First-principles data

[HSE12s] ordered Si0.75Ge0.25TeI (P1, No. 1) (remark: doubtful: it includes the strain energy of another functional's geometry): enthalpy of mixing ΔH_mix from the C2/m end members SiTeI and GeTeI = 0.873 meV per atom